{"compound": "GaAs, doped with 10^19.3 cm⁻³ Zn, grown at 600 °C with anion share 0.8 and 10^−1 bar of hydrogen, annealed at 400 °C", "method": "Our DFT code (r2SCAN)", "remark": "in holes, at the solubility limit", "log10 doping limit (cm⁻³)": 20.31}
{"compound": "crystal of BP grown at anion share 0.6 and a temperature of 1100 °C, with beryllium doping of 10^20.37 per cm³", "method": "VASP (PBEsol)", "remark": "in holes, at the solubility limit", "log10 doping limit (cm⁻³)": 19.40}
{"compound": "crystal of GaAs grown at anion share 0.8 and a temperature of 750 °C, with beryllium doping of 10^17.5 per cm³", "method": "HSE (33% exact exchange) defect energies in mass action", "remark": "in holes, at the solubility limit", "log10 doping limit (cm⁻³)": 19.37}
{"compound": "crystal of ZnSe grown at anion share 0.5 and a temperature of 800 °C, with arsenic doping of 10^17 per cm³", "method": "VASP (PBEsol with hybrid band edges)", "remark": "in holes, at the solubility limit", "log10 doping limit (cm⁻³)": 10.85}
{"compound": "ZnTe with dopant densities of 10^16.3 cm⁻³ for Li and 10^20.7 cm⁻³ for S after growth at 770 °C with anion share 0.96", "method": "VASP (PBEsol)", "remark": "in holes, at the solubility limit", "log10 doping limit (cm⁻³)": 20.19}
{"compound": "germanium containing 10^20.35 gallium atoms per cm³ as grown in a 10^−3.5 bar hydrogen ambient at 450 °C", "method": "VASP (PBEsol with hybrid band edges)", "remark": "in holes, at the solubility limit", "log10 doping limit (cm⁻³)": 20.19}
{"compound": "solid solution of 20 mol% MoS2 in WS2, Ta-doped at a level of 10^16.8 cm⁻³, grown under hydrogen (10^−4 bar, 800 °C, anion share 0.6) and thermally annealed at 675 °C", "method": "VASP (PBEsol with hybrid band edges)", "remark": "hydrogen from H2 or its compound with the anion, whichever gives it the lower chemical potential; in holes, at the solubility limit", "log10 doping limit (cm⁻³)": 19.82}
{"compound": "aluminum-doped 4H-SiC with a doping concentration of 10^17.75 cm⁻³, grown at 1550 °C and anion share 1", "method": "VASP (PBEsol with hybrid band edges)", "remark": "in holes, at the solubility limit", "log10 doping limit (cm⁻³)": 16.93}
{"compound": "crystal of BAs grown at anion share 0.2 and a temperature of 900 °C, with beryllium doping of 10^18.78 per cm³", "method": "HSE (25% exact exchange, 33% in cubic BN) defect energies in mass action", "remark": "in holes, at the solubility limit", "log10 doping limit (cm⁻³)": 19.06}
{"compound": "crystal of SnSe grown at anion share 1 and a temperature of 450 °C, with sodium doping of 10^19 per cm³", "method": "VASP (PBEsol with hybrid band edges)", "remark": "in holes, at the solubility limit", "log10 doping limit (cm⁻³)": 19.93}
{"compound": "SiGe grown at 900 °C with 47% Ge and Ga doping of 10^19.5 cm⁻³", "method": "HSE (25% exact exchange in Si, 33% in Ge) defect energies with mass action", "remark": "in holes, at the solubility limit", "log10 doping limit (cm⁻³)": 20.24}
{"compound": "crystal of SnS grown at anion share 0 and a temperature of 500 °C, with sodium doping of 10^19.6 per cm³", "method": "Our DFT code (r2SCAN)", "remark": "in holes, at the solubility limit", "log10 doping limit (cm⁻³)": 20.36}
{"compound": "GaAs doped to 10^18.1 cm⁻³ with magnesium, grown at 1000 °C in 10^−2 bar of hydrogen with the anion chemical potential a fraction 0 of the way from the anion-poor to the anion-rich limit, and subsequently annealed at 500 °C", "method": "VASP (PBEsol)", "remark": "in holes, at the solubility limit", "log10 doping limit (cm⁻³)": 19.75}
{"compound": "GaSb doped to 10^19.35 cm⁻³ with zinc, grown at 690 °C in 10^−2 bar of hydrogen with the anion chemical potential a fraction 0.72 of the way from the anion-poor to the anion-rich limit, and subsequently annealed at 450 °C", "method": "VASP (PBEsol)", "remark": "in holes, at the solubility limit", "log10 doping limit (cm⁻³)": 20.74}
{"compound": "AlSb, doped with 10^18.7 cm⁻³ Sn, grown at 525 °C with anion share 0.4", "method": "Our DFT code (r2SCAN)", "remark": "in holes, at the solubility limit", "log10 doping limit (cm⁻³)": 17.56}
{"compound": "aluminum-doped 4H-SiC with a doping concentration of 10^19 cm⁻³, annealed at 1200 °C after growth at 2000 °C, an anion share of 1 and a hydrogen pressure of 10^−1 bar", "method": "Our DFT code (r2SCAN)", "remark": "hydrogen from H2 or its compound with the anion, whichever gives it the lower chemical potential; in holes, at the solubility limit", "log10 doping limit (cm⁻³)": 20.47}